Computed values

formula	space group	method	average DOS within approximately ±0.2 eV of the Fermi level [states/eV per atom]
Pt3Se4Te2	C2/m	LDA	0.288
SbTaAs2Cl2	P3m1	PBE+D3(BJ)	0.777